Calculated properties

indium oxide bromide (Pmmn) was studied in PET-OMAD-S+D3(BJ) (machine-learned potential), where its G_VRH equals 23.91 GPa, its E_Hill equals 60.29 GPa and its Poisson's ratio ν_H in the Hill approximation equals 0.261.
Within PET-MAD-S 1.6 (machine-learned potential), GaIn2P3 (Immm) is found to have a G_VRH of 50.13 GPa, an E_Hill of 124.9 GPa, a Poisson's ratio ν_H in the Hill approximation of 0.246, a longitudinal acoustic velocity (polycrystalline average) of 5.157 km/s, a v_t (polycrystal) of 2.995 km/s and an elastic-constant Debye temperature T_D of 368.1 K.
Within PET-OMat-S (machine-learned potential), Al9V2Sr (P6/mmm) is found to have a G_VRH of 49.42 GPa, an E_Hill of 121.8 GPa, an elastic tensor component C11 of 181.9 GPa, an elastic tensor component C12 of 62.64 GPa, an elastic tensor component C13 of 31.87 GPa and an elastic tensor component C33 of 102.8 GPa.
Ga8Y3Ca (R3m) was studied in PET-OMAD-S (machine-learned potential), where its G_VRH equals 48.18 GPa, its E_Hill equals 116.9 GPa, its elastic tensor component C11 equals 130.8 GPa, its elastic tensor component C12 equals 35.15 GPa, its elastic tensor component C13 equals 37.30 GPa and its elastic tensor component C33 equals 129.3 GPa.